DFT results

- F4MgSr (Cmc21, No. 36): r2SCAN meta-GGA maximum thickness-shear mode (TSM) coupling k² 34.9 %
- AuCrS2 (R-3m, No. 166): r²SCAN+rVV10 maximum atomic magnetic moment μ_max 2.72 μB, magnetic polarization J 0.00 T, FM stabilisation energy against the most favourable competing order -6 meV per magnetic atom
- CaAgAsO4 (Cmcm): DD-r²SCANH with spin-orbit coupling lowest direct band-to-band transition energy minus band gap in DD-r2SCANH 0.91 eV
- AlBe3LiS5 (Pna21, No. 33): r2SCAN meta-GGA (remark: without LO-TO splitting) top zone-centre optical mode 616 cm⁻¹
- ReOs3Si3P (R3): r2SCAN meta-GGA mass density 13.19 g/cm³, cohesive energy per atom 6.48 eV/atom
- CaPbS2 (R-3m, No. 166): r2SCAN meta-GGA formation enthalpy -1.55 eV/atom
- ScNb3WSe8 (P63/mmc): r2SCAN meta-GGA mass density 6.73 g/cm³, E_compound − E_competing phases 20 meV atom⁻¹, cohesive energy per atom 5.08 eV/atom
- B2TiV (Amm2, No. 38): r2SCAN meta-GGA formation enthalpy -0.89 eV/atom